We ran PET-OMat-S (machine-learned potential) on Hf<sub>2</sub>Co (space group I4/mcm, tetragonal) and found that its elastic constant C44 is 26.17 GPa and its Poisson's ratio (Hill average) is 0.401.
We ran revTPSS on Ca<sub>2</sub>Al<sub>3</sub>Ge (space group P-6m2, hexagonal) and found that its calculated band gap is 0.00 eV.
When Ga3AlPAs3 (space group P3m1) is calculated with SCAN+rVV10, the calculated band gap is 1.15 eV.
We ran mTASK on Na2TlPO4 (space group Imm2) and found that its hole mass (harmonic mean over directions) is 1.190 m_e.
We ran DFT-PBEsol on Mg7ZnO8 (space group Cmmm) and found that its volume is 9.4 Å³/atom.
We ran BEEF-vdW on AgI<sub>3</sub> (space group R-3m, rhombohedral) and found that its volume is 42.6 Å³/atom.
We ran DFT-r2SCAN on SrCuAgSnSSe<sub>3</sub> (space group P1, triclinic) and found that its mean electron effective mass is 0.33 m_e.
When PbMg<sub>2</sub>ZnSe<sub>4</sub> (space group Pm, monoclinic) (in the PbCd<sub>2</sub>ZnSe<sub>4</sub> lattice) is calculated with B1WC, the calculated smallest direct gap is 2.361 eV.
We ran r2SCAN0 on Cd<sub>3</sub>Zn<sub>2</sub>S<sub>4</sub>Te (space group R3m, rhombohedral) and found that its calculated band gap is 2.09 eV.
When Y3PtZn2 (space group P4/mmm) is calculated with r2SCAN+D3(BJ)-ATM, the density of states within about 0.2 eV of the Fermi level is 0.574 states/eV per atom.
We ran DFT-HSE06 on ordered Ga<sub>0.5</sub>Al<sub>0.5</sub>As (space group P2<sub>1</sub>/m, monoclinic) (in the GaAlP<sub>2</sub> lattice) and found that its calculated band gap is 0.68 eV.
When CrFeF<sub>6</sub> (space group R-3, rhombohedral) is calculated with DFT-PBEsol (remark: not the ground state), the shear modulus (Hill average) is 35.01 GPa, the Young's modulus (Hill average) is 70.11 GPa, the highest zone-centre vibration of the computed cell is 510.4 cm⁻¹, the largest spin moment on one atom is 4.002 μB, the energy of mixing from CrF3 and FeF3 in the R-3c structure is -9.817 meV/atom and the Poisson's ratio (Hill average) is 0.001.